Simulation summary

Calculations on LaKP2S6 [P21/c] with r2SCAN+rVV10 yield a crystal density of 2.99 g/cm³, a decomposition energy (negative if stable) of -33 meV per atom and a cohesion energy of 4.28 eV atom⁻¹. With r2SCANh, we obtain for NdTiTaO6 [Pna21] a crystal density of 7.10 g/cm³ and a decomposition energy (negative if stable) of -17 meV per atom.